wurtzite AlN (P63mc), Y on Al's site next to Zn on Al's site, charge 0, spin 1/2, about Cs symmetry, nucleus: Al with 4 N at 1.85 to 1.91 Å, 3.38 Å from the atom with the most spin, mean of 2 alike | r²SCAN on HSE06 geometries (remark: the isotropic part lacks core polarization) | isotropic component of the aluminum-27 hyperfine interaction: -4.13 MHz | b(²⁷Al) = (A_∥ − A_iso)/2: 0.31 MHz
corundum (alumina), Mg-La pair (Mg_Al–La_Al), charge 0, spin 1/2, about C1 symmetry, nucleus: Al with 6 O at 1.79 to 2.00 Å, 1.97 Å from the atom with the most spin | HSE (remark: the isotropic part lacks core polarization) | isotropic component of the aluminum-27 hyperfine interaction: -14.4 MHz | b(²⁷Al) = (A_∥ − A_iso)/2: 0.60 MHz